Simulation summary

Mo(321) slab with a NH adsorbate layer, 1.11 nm² cell
functional: optB88-vdW//rev-vdW-DF2
average formation energy per adsorbate with respect to NH3 and H2 gases, 0.9 adsorbates/nm²: -1.37 eV
average formation energy per adsorbate with respect to NH3 and H2 gases, 3.6 adsorbates/nm²: -1.37 eV
average formation energy per adsorbate with respect to NH3 and H2 gases, 5.4 adsorbates/nm²: -1.32 eV
average formation energy per adsorbate with respect to NH3 and H2 gases, 7.2 adsorbates/nm²: -1.26 eV
average formation energy per adsorbate with respect to NH3 and H2 gases, 9.0 adsorbates/nm²: -1.24 eV
average formation energy per adsorbate with respect to NH3 and H2 gases, 10.8 adsorbates/nm²: -1.15 eV

an adlayer of CHC on Si-terminated Mo3Si(110), 1.35 nm² cell
functional: RPBE//rev-vdW-DF2
remark: not checked against measurements
average formation energy per adsorbate with respect to CH4 and H2 gases, 0.7 adsorbates/nm²: 3.57 eV
average formation energy per adsorbate with respect to CH4 and H2 gases, 3.0 adsorbates/nm²: 3.51 eV
average formation energy per adsorbate with respect to CH4 and H2 gases, 4.4 adsorbates/nm²: 3.55 eV
average formation energy per adsorbate with respect to CH4 and H2 gases, 5.9 adsorbates/nm²: 3.58 eV

layer of adsorbed SiH3 on silicon-terminated TiSi2 (111) with the C54 structure (Strukturbericht), 1.36 nm² cell
functional: r2SCAN+rVV10//rev-vdW-DF2
remark: not checked against measurements; the surface itself rearranges; at best metastable in rev-vdW-DF2
average formation energy per adsorbate with respect to SiH4 and H2 gases, 8.8 adsorbates/nm²: -0.26 eV

an adlayer of BH on Rh(111), 1.01 nm² cell
functional: rev-vdW-DF2
average formation energy per adsorbate with respect to BH3 and H2 gases, 15.9 adsorbates/nm²: -1.90 eV
average formation energy per adsorbate with respect to BH3 and H2 gases, 17.9 adsorbates/nm²: -1.71 eV
average formation energy per adsorbate with respect to BH3 and H2 gases, 19.9 adsorbates/nm²: -1.57 eV
average formation energy per adsorbate with respect to BH3 and H2 gases, 23.8 adsorbates/nm²: -1.27 eV

OH adlayer on Si-terminated CoSi2(111), 1.12 nm² cell
functional: r2SCAN+rVV10//rev-vdW-DF2
remark: not checked against measurements; the surface itself rearranges; may be far too high, as forms that rebuild the surface were set aside
average formation energy per adsorbate with respect to H2O and H2 gases, 17.9 adsorbates/nm²: -0.83 eV

an adlayer of OH on Si-terminated ZrSi2(021) (axes c < a < b), 0.92 nm² cell
functional: r2SCAN+rVV10//rev-vdW-DF2
remark: not checked against measurements; lies above a mixture of thinner and denser layers in rev-vdW-DF2
average formation energy per adsorbate with respect to H2O and H2 gases, 6.6 adsorbates/nm²: -1.26 eV

Ni(111) slab with a CHC adsorbate layer, 0.85 nm² cell
functional: rev-vdW-DF2
remark: not checked against measurements
average formation energy per adsorbate with respect to CH4 and H2 gases, 1.2 adsorbates/nm²: 2.53 eV
average formation energy per adsorbate with respect to CH4 and H2 gases, 2.4 adsorbates/nm²: 2.53 eV
average formation energy per adsorbate with respect to CH4 and H2 gases, 3.5 adsorbates/nm²: 2.58 eV
average formation energy per adsorbate with respect to CH4 and H2 gases, 4.7 adsorbates/nm²: 2.63 eV
average formation energy per adsorbate with respect to CH4 and H2 gases, 5.9 adsorbates/nm²: 2.87 eV
average formation energy per adsorbate with respect to CH4 and H2 gases, 7.1 adsorbates/nm²: 3.02 eV

an adlayer of SiF on Ir(111), 1.03 nm² cell
functional: RPBE//rev-vdW-DF2
remark: at best metastable in rev-vdW-DF2; lies above a mixture of thinner and denser layers in rev-vdW-DF2
ΔEf per adsorbate at θ = 13.6 nm⁻² (ref. HF(g), SiH4(g), H2(g)): -1.32 eV

adlayer of WCp on Si-terminated tetragonal WSi2(112), 1.24 nm² cell
functional: RPBE//rev-vdW-DF2
remark: not checked against measurements; at best metastable in rev-vdW-DF2; a forced packing, past saturation
adlayer formation energy per adsorbate at 4.8/nm², with bulk W, gaseous CH4 and gaseous H2 as reference states: 7.42 eV

CN-covered Si-terminated PtSi(011) (cell axes b < a < c), 1.58 nm² cell
functional: rev-vdW-DF2
remark: not checked against measurements; the surface itself rearranges; at best metastable in rev-vdW-DF2; a forced packing, past saturation
ΔEf per adsorbate at θ = 10.8 nm⁻² (ref. CH4(g), NH3(g), H2(g)): 3.10 eV

OH adlayer on Si-terminated NiSi2(111), 1.15 nm² cell
functional: optB88-vdW//rev-vdW-DF2
remark: not checked against measurements; the surface itself rearranges; may be far too high, as forms that rebuild the surface were set aside
average formation energy per adsorbate with respect to H2O and H2 gases, 13.0 adsorbates/nm²: -1.08 eV
average formation energy per adsorbate with respect to H2O and H2 gases, 15.6 adsorbates/nm²: -0.99 eV

adlayer of CoCp on Co(0001), 1.33 nm² cell
functional: rev-vdW-DF2
remark: not checked against measurements
adlayer formation energy per adsorbate at 0.8/nm², with bulk Co, gaseous CH4 and gaseous H2 as reference states: 5.20 eV
adlayer formation energy per adsorbate at 1.5/nm², with bulk Co, gaseous CH4 and gaseous H2 as reference states: 5.24 eV
adlayer formation energy per adsorbate at 2.3/nm², with bulk Co, gaseous CH4 and gaseous H2 as reference states: 5.22 eV
adlayer formation energy per adsorbate at 3.0/nm², with bulk Co, gaseous CH4 and gaseous H2 as reference states: 5.26 eV
adlayer formation energy per adsorbate at 4.5/nm², with bulk Co, gaseous CH4 and gaseous H2 as reference states: 5.76 eV
adlayer formation energy per adsorbate at 5.3/nm², with bulk Co, gaseous CH4 and gaseous H2 as reference states: 6.00 eV

atomic Br overlayer on the Hf-N co-terminated (100) face of HfN, 1.03 nm² cell
functional: RPBE//rev-vdW-DF2
remark: not checked against measurements; the program warned about an electronic state
mean formation energy per adsorbate at 1.0 per nm², against Br2(g): -2.81 eV
mean formation energy per adsorbate at 1.9 per nm², against Br2(g): -2.74 eV
mean formation energy per adsorbate at 3.9 per nm², against Br2(g): -2.58 eV
mean formation energy per adsorbate at 4.9 per nm², against Br2(g): -2.53 eV
mean formation energy per adsorbate at 5.8 per nm², against Br2(g): -2.34 eV
mean formation energy per adsorbate at 7.8 per nm², against Br2(g): -2.16 eV

an adlayer of CH2CHCH2 on Ni/Si-terminated NiSi(111), 1.16 nm² cell
functional: r2SCAN+rVV10//rev-vdW-DF2
remark: not checked against measurements; the surface itself rearranges
average formation energy per adsorbate with respect to CH4 and H2 gases, 6.0 adsorbates/nm²: 2.88 eV
average formation energy per adsorbate with respect to CH4 and H2 gases, 6.9 adsorbates/nm²: 3.13 eV

an adlayer of atomic I on Si-terminated TiSi(210) (axes b < c < a), 0.97 nm² cell
functional: RPBE//rev-vdW-DF2
remark: not checked against measurements
mean formation energy per adsorbate at 8.2 per nm², against I2(g): -0.57 eV

CH-covered Mo/Si-terminated tetragonal MoSi2(110), 1.25 nm² cell
functional: rev-vdW-DF2
remark: not checked against measurements; the surface itself rearranges
average formation energy per adsorbate with respect to CH4 and H2 gases, 8.8 adsorbates/nm²: 1.47 eV

an adlayer of Al(CH3) on Al-terminated Al3Ta(110), 1.4 nm² cell
functional: rev-vdW-DF2
remark: not checked against measurements
adlayer formation energy per adsorbate at 0.7/nm², with bulk Al, gaseous CH4 and gaseous H2 as reference states: 0.64 eV
adlayer formation energy per adsorbate at 5.7/nm², with bulk Al, gaseous CH4 and gaseous H2 as reference states: 0.21 eV
adlayer formation energy per adsorbate at 8.6/nm², with bulk Al, gaseous CH4 and gaseous H2 as reference states: 0.20 eV
adlayer formation energy per adsorbate at 9.3/nm², with bulk Al, gaseous CH4 and gaseous H2 as reference states: 0.28 eV
adlayer formation energy per adsorbate at 10.0/nm², with bulk Al, gaseous CH4 and gaseous H2 as reference states: 0.38 eV
adlayer formation energy per adsorbate at 11.5/nm², with bulk Al, gaseous CH4 and gaseous H2 as reference states: 0.59 eV

CH3O adsorbed on Co/Si-terminated CoSi(100), 1.17 nm² cell
functional: optB88-vdW//rev-vdW-DF2
remark: not checked against measurements; the surface itself rearranges
ΔEf per adsorbate at θ = 6.8 nm⁻² (ref. CH4(g), H2O(g), H2(g)): 0.20 eV

layer of Br(ads) on N-terminated ε-TaN(10-11), 1.12 nm² cell
functional: r2SCAN+rVV10//rev-vdW-DF2
remark: not checked against measurements; the surface itself rearranges
mean formation energy per adsorbate at 8.9 per nm², against Br2(g): -2.14 eV
mean formation energy per adsorbate at 10.7 per nm², against Br2(g): -1.73 eV

NH2 adsorbed on Al/Ni-terminated NiAl(110), 0.94 nm² cell
functional: optB88-vdW//rev-vdW-DF2
remark: not checked against measurements; the surface itself rearranges; at best metastable in rev-vdW-DF2; may be far too high, as forms that rebuild the surface were set aside
average formation energy per adsorbate with respect to NH3 and H2 gases, 13.8 adsorbates/nm²: 0.01 eV

atomic Cl adsorbed on Si-terminated RhSi(011) (MnP structure type, axes b < a < c), 1.58 nm² cell
functional: rev-vdW-DF2
remark: not checked against measurements
mean formation energy per adsorbate at 8.8 per nm², against Cl2(g): -1.83 eV
mean formation energy per adsorbate at 10.1 per nm², against Cl2(g): -1.77 eV

an adlayer of CH on Al/Sc-terminated Al3Sc(111), 1.16 nm² cell
functional: rev-vdW-DF2
remark: not checked against measurements; lies above a mixture of thinner and denser layers in rev-vdW-DF2
average formation energy per adsorbate with respect to CH4 and H2 gases, 5.2 adsorbates/nm²: 1.20 eV

adlayer of dmpd on Ru(10-11), 1.59 nm² cell, dmpd: 2,4-dimethylpentadienyl
functional: optB88-vdW//rev-vdW-DF2
remark: not checked against measurements
average formation energy per adsorbate with respect to CH4 and H2 gases, 0.6 adsorbates/nm²: 3.84 eV
average formation energy per adsorbate with respect to CH4 and H2 gases, 1.3 adsorbates/nm²: 3.91 eV
average formation energy per adsorbate with respect to CH4 and H2 gases, 1.9 adsorbates/nm²: 4.09 eV
average formation energy per adsorbate with respect to CH4 and H2 gases, 2.5 adsorbates/nm²: 4.32 eV

an adlayer of Cp on Sc/Si-terminated ScSi(010) (axes c < a < b), 1.6 nm² cell
functional: r2SCAN+rVV10//rev-vdW-DF2
remark: not checked against measurements; at best metastable in rev-vdW-DF2; a forced packing, past saturation; lies above a mixture of thinner and denser layers in rev-vdW-DF2
average formation energy per adsorbate with respect to CH4 and H2 gases, 6.3 adsorbates/nm²: 6.68 eV